ZrPt7 [Fm-3m] | r2SCAN meta-GGA | ΔHf -0.52 eV/atom
ε1-tricopper germanide | r2SCAN meta-GGA | net magnetic moment μ 0.00 μ_B/atom
ordered Ga0.5Al0.5Sb [R3m, No. 160] | r2SCAN meta-GGA | shear modulus μ 33 GPa | tensile modulus 83 GPa
La4IrCu2Si3HCl [R3m] | r2SCAN meta-GGA | density 6.56 g cm⁻³ | crystal binding energy relative to isolated atoms 5.04 eV/atom | D(EF) 0.479 per eV per atom
LiBeSb [F-43m, No. 216], start: r²SCAN | GW (G0W0 from r2SCAN) | calculated bandgap energy 1.73 eV
Ti13N16 [I-43m, No. 217] | r2SCAN meta-GGA | bulk elastic modulus 250 GPa
NaPd7 [P63/mmc] | BEEF-vdW (remark: the magnetic order is undecided) | maximum magnetic moment on an individual atom 0.30 μ_B | spontaneous magnetization 0.17 T | absolute DOS spin polarization at EF 36 % | energy by which FM order is favored over the best competing order 3 meV per magnetic atom
BaZn3S4 [P2] | r2SCAN meta-GGA | volume 24.6 A^3/atom